Simulation summary

Crystal, Symmetry, Case, observed, Theory, Remark, Result
MoHfPtS6, "P3m1, no. 156", -, -, SCAN, -, calculated band gap 0.00 eV
BaSiCl6, "Fm-3m, no. 225", -, -, HSE06 hybrid DFT, -, calculated band gap 4.39 eV
Ag2NiGeSe4, Pmn21, -, -, BLYP, -, density of states within about 0.4 eV of the Fermi level 0.649 states/eV per atom
4H-ZnS, -, +3.6% shear strain between [0001] and [1-100], "unstrained ZnS (4H, P63mc): band gap 3.85 eV", HSE06 hybrid DFT, -, calculated band gap 3.26 eV
Al3CuAg2, "P4/mmm, no. 123", on the lattice of Rh2CuAl3, -, HSE06 hybrid DFT, -, calculated band gap 0.00 eV
Mg3Cd2Zn3O8, Cm, at 12 GPa, -, WC, -, mean electron effective mass 0.22 electron masses
Ge3TeSeS4, -, "nanosheet, on the lattice of Sn3TeSeS4", -, r2SCAN meta-GGA, -, calculated smallest direct gap 0.552 eV
Sn2NbSe6, "C2/m, no. 12", at 1.5 GPa, -, r²SCAN+D3(BJ), -, volume 24.3 Å³ per atom
CeRu2BP, Cmcm, -, -, r2SCAN meta-GGA, -, bulk modulus 189 GPa
Al2Co4MoTa, "P4/mmm, no. 123", +1.5% biaxial strain in the (001) plane, -, EAM (force field), -, "energy relative to the unstrained cell 0.678 meV/atom; mean in-plane stress, positive in tension 0.649 GPa"
Al10Ni2MnMo2, "Cm, no. 8", -, -, DFT (PBE), -, lattice constant a 5.146 Å; lattice constant b 17.27 Å; lattice constant c 5.072 Å; β of the conventional cell 97.80 °
Hg2ZnSeTe2, P3m1, -, -, MS2, doubtful: it includes the strain energy of another functional's geometry, formation energy -0.25 eV per atom
Ru5Ta2, "R-3m, no. 166", -, -, PET-OMAD-S (machine-learned potential), -, elastic constant C44 28.65 GPa; Poisson's ratio (Hill average) 0.390; longitudinal speed of sound in a polycrystal 5.041 km/s; transverse speed of sound in a polycrystal 2.139 km/s; elastic Debye temperature 294.6 K
SnU, "P63/mmc, no. 194", -, -, PBEsol+SOC, -, "density of states within about 0.2 eV of the Fermi level 2.465 states/eV per atom; largest spin moment on one atom 2.241 μB; largest orbital moment on one atom, in size 1.281 μB; energy relative to the P4/mmm structure 403.2 meV/atom"
YNaSSe, "R3m, no. 160", +3% shear strain between [0001] and [1-100], -, HSE06 hybrid DFT, -, calculated smallest direct gap 3.823 eV; median energy of the optical transitions 7.004 eV; energy relative to the unstrained cell 1.624 meV/atom; shear stress 0.733 GPa
CrCo8, I4/mmm, -, -, DFT (PBEsol), doubtful, formation energy 0.03 eV per atom
Cd6TeS5, P31m, -, -, DFT (PBEsol), -, elastic constant C13 42.02 GPa; elastic constant C33 90.70 GPa; elastic constant C44 14.30 GPa; Poisson's ratio (Hill average) 0.369; longitudinal speed of sound in a polycrystal 3.946 km/s; transverse speed of sound in a polycrystal 1.798 km/s
PuI3, -, nanosheet, -, DFT (PBEsol), -, lattice constant a 4.145 Å; lattice constant b 9.735 Å; mean distance to the nearest neighbour 3.115 Å; height between the outermost atoms 4.839 Å
CoAg2Ru2, "R3m, no. 160", spins up-up-down, -, r2SCAN meta-GGA, -, calculated band gap 0.00 eV
alpha-Si3N4, -, -, "Si3N4 (amorphous): electron mass 0.5 m_e (film, approximate value)", GFN1-xTB (tight binding), -, mean electron effective mass 0.89 electron masses
FeGe2F6, "P-1, no. 2", -1% biaxial strain in the (001) plane, -, vdW-DF-C09, -, largest spin moment on one atom 3.646 μB
In4Cu3, "C2/m, no. 12", -, -, DFT (PBEsol), -, density 8.013 g/cm³; mean distance to the nearest neighbour 2.578 Å; lattice constant a 7.374 Å; lattice constant b 4.238 Å; lattice constant c 8.968 Å; β of the conventional cell 106.0 °
Ru2IrSc, "P4/mmm, no. 123", -, -, v2-sregTM, -, density of states within about 0.2 eV of the Fermi level 1.128 states/eV per atom; mean Fermi velocity 4.078 10⁵ m/s
HfTi2C, Cmmm, -, -, TASK, -, reflectance at 589 nm 53.57 %; refractive index at 589 nm 2.728; extinction coefficient at 589 nm 3.099; refractive index at 193 nm 1.722; extinction coefficient at 193 nm 2.081